As1 Ga4 N2 P1 (space group Cm, No. 8) by DFT (r2SCAN) -> shortest Ga–X distance (X in the first shell) 1.955 Å, distance from gallium to the furthest atom in its first coordination sphere 2.388 Å
Ca3Cu3Ga6Sn2Si (space group C2) by DFT (r2SCAN) -> shortest Ga–X distance (X in the first shell) 2.459 Å, distance from gallium to the furthest atom in its first coordination sphere 2.697 Å
Al2 As1 Ga1 In1 Sb3 (space group Pm, No. 6) by DFT (r2SCAN) -> shortest Ga–X distance (X in the first shell) 2.585 Å, distance from gallium to the furthest atom in its first coordination sphere 2.717 Å
CaLa2Ni4Ga2 (space group C2/m) by DFT (r2SCAN) -> shortest Ga–X distance (X in the first shell) 2.377 Å, distance from gallium to the furthest atom in its first coordination sphere 2.529 Å